{"formula": "orthorhombic NH₄Li₂Be₂F₇", "sg": "Pnma", "xc": "r2SCAN+rVV10", "total magnetic moment per atom [μB per atom]": 0.00}
{"formula": "tetragonal YNi₄B₄", "sg": "P4₂/nmc", "xc": "r2SCAN meta-GGA", "total magnetic moment per atom [μB per atom]": 0.00}
{"formula": "Ba2ScO3F", "sg": "I4mm", "xc": "r2SCAN meta-GGA", "total magnetic moment per atom [μB per atom]": 0.00}
{"formula": "rhombohedral KGeF₃", "sg": "R3m", "xc": "r2SCAN+rVV10", "total magnetic moment per atom [μB per atom]": 0.00}